Calculated properties

1. Ce-substituted HfO2 with the tetragonal P42/nmc structure and an Ce cation fraction of 12.5%, epitaxially strained to the (111) plane of the polar phase at -2% biaxial strain, in its own lowest-energy orientation, single Hf28Ce4O64 SQS: r2SCAN+rVV10 (remark: the tetragonal cell is distorted, and is tetragonal only on average) mean Ce charge state from Bader partitioning, positive for electron loss 2.41 e, mean Hf charge state from Bader partitioning, positive for electron loss 2.73 e, mean O charge state from Bader partitioning, positive for electron loss -1.34 e
2. polar orthorhombic Hf0.5Zr0.5O2 (space group 29) with a cation-site Ce fraction of 6.25%, epitaxially strained to the (111) plane of the polar phase at +2% biaxial strain, in its own lowest-energy orientation, single Hf15Zr15Ce2O64 SQS: r2SCAN+rVV10 mean Ce charge state from Bader partitioning, positive for electron loss 2.42 e, mean Hf charge state from Bader partitioning, positive for electron loss 2.73 e, mean Zr charge state from Bader partitioning, positive for electron loss 2.69 e, mean O charge state from Bader partitioning, positive for electron loss -1.35 e
3. Ce-substituted HfO2 with the tetragonal P42/nmc structure and an Ce cation fraction of 6.25%, epitaxially strained to the (001) plane of the polar phase at -2% biaxial strain, in its own lowest-energy orientation, single Hf30Ce2O64 SQS: r2SCAN+rVV10 mean Ce charge state from Bader partitioning, positive for electron loss 2.42 e, mean Hf charge state from Bader partitioning, positive for electron loss 2.73 e, mean O charge state from Bader partitioning, positive for electron loss -1.36 e